DFT results

The reaction [C4H9O3P]H* + MoF6 → [C4H9O3P]MoF5* + HF at a full inhibitor layer of butylphosphonic acid (bound by BuPO3H2 + OH* → PC4H10O3* + H2O; 5.4 per nm²) on amorphous Al₂O₃ film surface with an areal OH density of 7.2/nm² (in-plane cell area 1.11 nm²) was studied in r2SCAN+rVV10 (remark: one patch of a glass that a learned potential made; the reference layer relaxed to a lower form; the slab has a lower form), where its reacting H-F distance at the transition state equals 1.12 Å, its reacting Mo-O distance at the transition state equals 2.07 Å, its reacting O-H distance at the transition state equals 1.25 Å and its reacting Mo-F distance at the transition state equals 2.16 Å. The reaction O-H* + MoF6 → O-MoF5* + HF at a full inhibitor layer of acetic acid (bound by AcOH + OH* → C2H3O2* + H2O; 3.4 per nm²) on amorphous SiO₂ film surface with an areal OH density of 4.1/nm² (in-plane cell area 1.45 nm²) was studied in r2SCAN+rVV10 (remark: one patch of a glass that a learned potential made; the slab has a lower form), where its reacting H-F distance at the transition state equals 1.07 Å, its reacting Mo-O distance at the transition state equals 2.10 Å, its reacting O-H distance at the transition state equals 1.32 Å and its reacting Mo-F distance at the transition state equals 2.18 Å.